Simulation summary

ZnSnO2 in Pmm2 / PBE+D3(BJ) (remark: doubtful) / harmonic mean of the directional hole effective masses 1.494 m_0